Simulation summary

DFT-r2SCAN predicts that Zr5C3N2 in R-3m has a principal EFG component Vzz at the N site of -0.56 ×10²¹ V/m², an asymmetry parameter η of the N EFG tensor of 0.00, a size of the N NMR quadrupolar coupling CQ of 0.275 MHz and a highest pure quadrupole resonance frequency of nitrogen of 0.206 MHz.
DFT-r2SCAN predicts that As2 Cu1 O8 Zn2 in P-1 has a conduction-band density-of-states effective mass of 15 m_0, a 300 K effective density of conduction-band states NC of 1.4e+21 cm^-3, an energy separation to the next conduction band of the same spin of 1.48 eV, an effective mass (holes) of 7.4 m_0, a valence-band density-of-states effective mass of 9.8 m_0 and an effective valence band density of states (300 K) of 7.7e+20 cm^-3.
r2SCAN+U gives Bi2 Mn1 O6 Y1 in P1 a m* of holes at 4° from the normal to (001) of 0.89 m_0, a mh* at 17° from [110] of 3.8 m_0 and a mh* at 14° from [1−10] of 8.4 m_0.
r2SCAN+rVV10 gives C18H4CuF10N2O4 in P-1 a stiffness coefficient c44 of 7.4 GPa, a stiffness coefficient c55 of 11.4 GPa, a stiffness coefficient c66 of 5.2 GPa, a stiffness coefficient c14 of 0.5 GPa, a stiffness coefficient c15 of -4.7 GPa and a stiffness coefficient c16 of -3.4 GPa.
r2SCAN+rVV10 predicts that C12H12N8NiO in P-1 has a NN O–H separation of 0.98 Å, a NN C–H separation of 1.07 Å, a NN C–N separation of 1.16 Å, a shortest N–N distance of 1.35 Å, a NN Ni–C separation of 1.83 Å and a NN Ni–N separation of 2.05 Å.
DFT-r2SCAN predicts that Pd9Ga2Bi in P4/mmm has an ε1 at 633 nm of -8.5 and an imaginary part of the dielectric function at 633 nm of 35.
DFT-r2SCAN gives AgGaSn3 in C2/m a stiffness coefficient c46 of -3.0 GPa.
DFT-r2SCAN gives Nb3O in R-3c a formation energy from the elements of -0.97 eV atom⁻¹.
DFT-r2SCAN predicts that Cl15 Li2 Mn1 Zr6 in I4/mmm has a magnetic moment per atom of 0.00 μB per atom.
DFT-r2SCAN predicts that Ag1 Na4 O6 Te1 in C2/c has a depth of the other spin channel's band edge below the valence band maximum of 0.72 eV and a CBM offset between the two spin channels of 1.35 eV.
DFT-r2SCAN predicts that V2Ru2Ga in Cmcm has a NN V–Ru separation of 2.52 Å and a NN Ru–Ga separation of 2.58 Å.
r2SCAN+rVV10 gives HgCdS2 in Pna21 a Pugh's ratio B/G of 4.29, a longitudinal sound velocity of 3.63 km s⁻¹, a transverse sound velocity of 1.53 km s⁻¹, a Debye-averaged speed of sound of 1.73 km s⁻¹, a characteristic Debye temperature Θ of 175 K and a minimum lattice thermal conductivity of 0.43 W/m·K.
r2SCAN+U gives Ag2Co3(P2O7)2 in P-1 a shear elastic modulus of 36.9 GPa, a Young modulus of 99.1 GPa, a Poisson ratio of 0.34, a calculated density of 4.67 g/cm³, a bulk modulus of elasticity of 102 GPa and an A^U of 0.58.
DFT-r2SCAN predicts that Cu3 Ge1 Sr2 in Fmmm has a mean Bader charge on strontium atoms of 1.37 e, a mean Bader charge on copper atoms of -0.57 e and a mean Bader charge on germanium atoms of -1.03 e.
r2SCAN+U predicts that RbMnGaF6 in P312 has an average volume per atom of 16.9 Å3/atom.
DFT-r2SCAN gives V2PdPt in Cmmm a stiffness coefficient c44 of 135 GPa, a stiffness coefficient c55 of 42.1 GPa and a stiffness coefficient c66 of 135 GPa.